Simulation summary

BaTi2Te4 (C2/m)
functional: r²SCAN
ρ_calc: 5.44 g cm⁻³
E_hull (compound itself excluded from the hull): 74 meV atom⁻¹
energy of cohesion: 4.07 eV/atom
DOS at the Fermi level: 0.17 per eV per atom

Na2S5 (Pnma)
functional: HSE06
theoretical band gap: 2.4 eV

Sc2SbAs (P6_3/mmc)
functional: r²SCAN
energy liberated on incorporation of H2: 0.14 eV per molecule
first-step gravimetric H2 capacity: 1.06 %

CsMnTe2 (I-4m2)
functional: r²SCAN
net magnetization: 1.0 μ_B/atom

TiSi3 (P2_1/c)
functional: r²SCAN
formation energy: -0.3 eV/atom

CoC (P-3m1)
functional: r²SCAN+rVV10
atomic volume: 10 Å3/atom

GaTiO2(AsO4) (P-1)
functional: r²SCAN+rVV10
atomic volume: 11 Å3/atom

Mo2Mn3Si (P6_3/mmc)
functional: PBEsol
remark: the magnetic order is undecided
net magnetization: 0.6 μ_B/atom

Mn7Co11C2 (P4_2/m)
functional: r²SCAN
ρ_calc: 7.76 g cm⁻³
energy of cohesion: 4.51 eV/atom
DOS at the Fermi level: 0.251 per eV per atom

Co2Pd3Zn4 (I4/mmm)
functional: r²SCAN
shear modulus: 48 GPa
Young modulus: 131 GPa

Nb2VMn3 (R-3m), (01-15) surface
functional: r²SCAN
electron work function: 4.0 eV

Ni2P2O7 (C2/m)
functional: r²SCAN+U
maximum magnetic moment on an individual atom: 1.74 μ_B
magnetization: 0.00 T
energy of the lowest non-ferromagnetic order relative to the ferromagnetic state: -4 meV per magnetic atom